DFT results

r2SCAN run on orthorhombic CaZn11Ti24O60 [No. 44] finished: calculated density = 3.72 g/cc, E_hull (compound itself excluded from the hull) = 116 meV/atom, energy of cohesion = 5.98 eV per atom
r2SCAN+rVV10 run on MgPSe2S [C2/m] finished: calculated density = 3.55 g/cc, E_hull (compound itself excluded from the hull) = 3 meV/atom, energy of cohesion = 3.56 eV per atom
r2SCAN run on TmNi4Ge [Cmmm] finished: calculated density = 9.81 g/cc, E_hull (compound itself excluded from the hull) = -29 meV/atom, total density of states (TDOS) at EF = 0.63 per eV per atom
r2SCAN+rVV10 run on ternary skutterudite Rh2Ge3Se3 [R-3] finished: calculated density = 7.00 g/cc, E_hull (compound itself excluded from the hull) = -49 meV/atom, energy of cohesion = 4.55 eV per atom [measured: RhGe1.5Se1.5 (alloy, skutterudite-type): density = 7.03 g/cm³ (298 K, X-ray diffraction)]
r2SCAN run on tetragonal SrRh4Sb2 [No. 136] finished: calculated density = 9.29 g/cc, E_hull (compound itself excluded from the hull) = 26 meV/atom, energy of cohesion = 4.64 eV per atom, total density of states (TDOS) at EF = 0.65 per eV per atom
r2SCAN+rVV10 run on Mg2Al2Se4S [P-3m1] finished: calculated density = 3.70 g/cc, E_hull (compound itself excluded from the hull) = 29 meV/atom, energy of cohesion = 4.02 eV per atom
r2SCAN+U+rVV10 run on Lu2NiMnO6 [P21/c] finished: calculated density = 8.91 g/cc, E_hull (compound itself excluded from the hull) = -22 meV/atom
r2SCAN+rVV10 run on rhombohedral Li3Hg3Sn [No. 160] finished: calculated density = 9.19 g/cc, E_hull (compound itself excluded from the hull) = 28 meV/atom, energy of cohesion = 1.81 eV per atom, total density of states (TDOS) at EF = 0.31 per eV per atom
r2SCAN run on garnet-type Na3Ga3Te2O12 finished: calculated density = 5.09 g/cc, E_hull (compound itself excluded from the hull) = -34 meV/atom, energy of cohesion = 4.27 eV per atom
r2SCAN+D4 run on trigonal SiAs [No. 164] finished: calculated density = 3.72 g/cc, E_hull (compound itself excluded from the hull) = 19 meV/atom [measured: SiAs (C2/m): density = 3.76 g/cm³]
rev-vdW-DF2 run on Lu2Se2S [R-3m] finished: calculated density = 7.07 g/cc, E_hull (compound itself excluded from the hull) = 87 meV/atom
r2SCAN run on Pt2Al [Pnma] finished: calculated density = 15.82 g/cc, E_hull (compound itself excluded from the hull) = -11 meV/atom, energy of cohesion = 5.89 eV per atom, total density of states (TDOS) at EF = 0.36 per eV per atom
r2SCAN run on cubic NbSi [No. 225] finished: calculated density = 5.92 g/cc, energy of cohesion = 5.79 eV per atom, total density of states (TDOS) at EF = 0.63 per eV per atom
r2SCAN run on orthorhombic Gd11Al20SbO48 [No. 22] finished: calculated density = 5.91 g/cc, E_hull (compound itself excluded from the hull) = 17 meV/atom, energy of cohesion = 6.61 eV per atom
r2SCAN run on V3SiC2 [P63/mmc] finished: calculated density = 5.43 g/cc, E_hull (compound itself excluded from the hull) = 63 meV/atom, energy of cohesion = 6.22 eV per atom, total density of states (TDOS) at EF = 0.64 per eV per atom
PBEsol run on CaTi2Rh3 [P4/mmm] finished: calculated density = 7.61 g/cc, E_hull (compound itself excluded from the hull) = -5 meV/atom, total density of states (TDOS) at EF = 0.70 per eV per atom
r2SCAN run on monoclinic RbLaW2O8 [No. 12] finished: calculated density = 6.77 g/cc, E_hull (compound itself excluded from the hull) = -25 meV/atom, energy of cohesion = 6.38 eV per atom
r2SCAN run on RbAuO2 [Cmcm] finished: calculated density = 6.03 g/cc, E_hull (compound itself excluded from the hull) = -116 meV/atom, energy of cohesion = 3.35 eV per atom [measured: density = 6.2 g/cm³ (KCuO2 type, X-ray diffraction)]
HSE06 run on rhombohedral Li8TaNb7O24 [No. 146] finished: calculated density = 5.01 g/cc, E_hull (compound itself excluded from the hull) = 1 meV/atom
r2SCAN+rVV10 run on monoclinic CuSi2P3 [No. 9] finished: calculated density = 3.32 g/cc, E_hull (compound itself excluded from the hull) = -103 meV/atom, energy of cohesion = 4.34 eV per atom
r2SCAN run on orthorhombic Ti3Sn2O10 [No. 35] finished: calculated density = 5.40 g/cc, E_hull (compound itself excluded from the hull) = 36 meV/atom, energy of cohesion = 5.95 eV per atom
r2SCAN run on tetragonal Zn2SiO4 [No. 122] finished: calculated density = 4.67 g/cc, E_hull (compound itself excluded from the hull) = 15 meV/atom, energy of cohesion = 4.96 eV per atom [measured: Zn2SiO4 (willemite, R-3): density = 3.9 g/cm³]
r2SCAN run on monoclinic CaDy2Te4 [No. 12] finished: calculated density = 5.92 g/cc, E_hull (compound itself excluded from the hull) = 0 meV/atom [measured: CaDy2Te4 (rhombohedral): density = 6.08 g/cm³]
r2SCAN+rVV10 run on triclinic RuIn3Al8Sb12 [No. 1] finished: calculated density = 4.88 g/cc, E_hull (compound itself excluded from the hull) = 142 meV/atom, energy of cohesion = 3.38 eV per atom